Formula; Symmetry; Method; Remark; Formation energy [eV per atom]; experiment
2H-tungsten ditelluride; P6_3/mmc; r2SCAN+rVV10; -; -0.08; WTe2 (Pmn21): formation enthalpy = -38 kJ/mol (single crystal, 298.15 K, fluorine combustion calorimetry)
Pb2Ru; I4/mcm; DFT-HSE06; -; 0.19; -
AgCuSe3Si; P2_1; DFT-r2SCAN; -; -0.33; -
Be5STe4; Imm2; DFT-HSE06; -; -0.59; -
Zn2Ge2P3As; C2; DFT-HSE06; -; -0.26; -
BaCd2PtSi; I4mm; PET-OMAD-S (machine-learned potential); -; -0.45; -
Mo2W; P4/mmm; PET-OMat-S (machine-learned potential); -; -0.01; -
BeCdHgSe3; Imm2; DFT-HSE06; -; -0.59; -
SnO2 (tin dioxide); Pnma; DFT-HSE06; -; -1.50; SnO2 (cassiterite, P42/mnm): formation enthalpy = -580.74 kJ/mol (298 K)
ordered AlAs0.75Sb0.25; Amm2; rSCAN; doubtful: it includes the strain energy of another functional's geometry; -0.51; -
In4O9Sr3; R3; SevenNet-0 (machine-learned potential); -; -2.04; -
BMg2; R-3m; BLYP; -; -0.08; -
Cl6LiNaSn2; R3; DFT-r2SCAN; -; -1.51; -
BiLa2Sb2; Immm; MACE-MPA-0 (machine-learned potential); -; -0.94; -
CaAg3Ga2; P6/mmm; PET-OMat-S (machine-learned potential); -; -0.25; -
xenotime yttrium phosphate; I4_1/amd; DFT-PBEsol; -; -3.12; -